Q: What does r²SCAN give for the (10-10) face of CuIn3Ir2Mg3 (space group P-62m) (19.8 Å film) (remark: doubtful)?
A: The density of states within about 0.2 eV of the Fermi level is 0.385 states/eV per atom.

Task: estimate the optB86b-vdW result for the (001) face of Al6Au2Pd (space group Immm) (19.0 Å film) (remark: doubtful: it includes the strain energy of another functional's geometry).
Answer: surface energy 1.37 J/m²

Task: estimate the SevenNet-l3i5 (machine-learned potential) result for Li_Mg in CuIn4Mg (space group I4/mcm) (1 in 4).
Answer: substitution energy -0.42 eV

Task: estimate the DFT-LDA result for Au3InPd3Sb (space group Pm).
Answer: density of states within about 0.4 eV of the Fermi level 0.423 states/eV per atom

Q: What does r2SCAN+D3(BJ)-ATM give for the (100) surface of Sr2ScO3F (space group P4/nmm) (10.1 Å film)?
A: The electron affinity is 0.96 eV.

Task: estimate the r²SCAN result for CdFrI3 (space group C2/m).
Answer: volume 49.8 Å³ per atom

Task: estimate the PET-OMAD-S (machine-learned potential) result for the (110) face of Mg4Pt5Ti (space group P4/mmm) (6.2 Å film).
Answer: surface energy 1.53 J/m²

Task: estimate the HSE result for the (110) face of CrMoNbTa (space group F-43m) (6.6 Å film) (remark: doubtful: it includes the strain energy of another functional's geometry).
Answer: surface energy 2.09 J/m²

Q: What does r2SCAN+D3(BJ) give for a 2D slab of Te2Zr (space group P63mc) (3 layers)?
A: The mean distance to the nearest neighbour is 2.905 Å, the height between the outermost atoms is 17.30 Å and the mean spacing of the layers is 6.876 Å.

Task: estimate the HISS result for v_Hf^{0} (site 1 of 2) in a sheet of Hf3PtS8 (36-atom cell) (remark: doubtful).
Answer: net spin moment of the cell 4 μB

Q: What does MS1 give for v_N^{0} in Hf4InMgN2 (space group P-6m2) (32-atom cell, from the pure elements) (remark: doubtful: it includes the strain energy of another functional's geometry)?
A: The formation energy is 4.09 eV.

Q: What does GGA-PBEsol give for the (101) face of Cu4MoPt5 (space group P4/mmm) (8.2 Å film)?
A: The surface energy is 2.32 J/m².

Q: What does r2SCAN+D3(BJ) give for SSe7Sn3Zr (space group P1)?
A: The lattice constant a is 3.800 Å, the lattice constant b is 6.605 Å and the lattice constant c is 12.92 Å.

Task: estimate the GGA-PBEsol result for Zn_Ga in C2GaNb3 (space group P63/mmc) (1 in 8).
Answer: density of states within about 0.4 eV of the Fermi level 0.310 states/eV per atom

Q: What does HSE12s give for Sb substituting for Ti in ZrTi2N4 (space group Cmcm) (12.5% Sb)?
A: The density of states within about 0.4 eV of the Fermi level is 0.057 states/eV per atom.

Task: estimate the PBE0-1/3 result for Ni substituting for Cu in chalcopyrite CuInSe2 (space group I-42d) (25% Ni) (remark: doubtful).
Answer: theoretical widest gap near the Fermi level 1.788 eV and theoretical gap between filled and empty levels 1.788 eV
When undoped CuInSe2 (chalcopyrite, I-42d) is measured, the band gap is 1.02 eV (300 K).